Calculated properties

## As-on-Si defect in atomic layer 4 (site 1, next to 4 Si atoms) of the Si/amorphous Ti$_{0.50}$Si$_{0.50}$ junction, wide sample 5
a tunnelling model on r²SCAN (VASP, unrelaxed, k points: 3) results
log10 of the specific contact resistivity in Ω·cm²: -9.42